Simulation summary

Within PET-MAD-S 1.6 (machine-learned potential), ordered Sc0.75In0.25N (R-3m) is found to have a bulk modulus of 195 GPa.

Within PBEsol, a two-dimensional structure of NbMoS3Se (-1% biaxial strain in its plane) (remark: doubtful) is found to have an E_vac − EF of 5.9 eV.

Within PET-OMat-S (machine-learned potential), Nb3WO8 (Cmmm) is found to have a Hill shear modulus of 91.28 GPa, a Hill-averaged Young's modulus of 240.2 GPa, a Poisson's ratio (Hill) of 0.316, a polycrystalline longitudinal elastic wave velocity vl of 7.169 km s⁻¹, a shear sound speed (polycrystalline) of 3.719 km s⁻¹ and a ΘD (elastic) of 535.6 K.

Ag2InCrF7 (Imma) was studied in PBE+U, where its formation enthalpy equals -2.2 eV/atom.